With PBE+D4, we obtain for a sheet of GaTe (+3% biaxial strain in its plane) a strain energy of 13.40 meV per atom and a mean in-plane stress (σ_xx + σ_yy)/2 (negative in compression) of 1.996 N/m.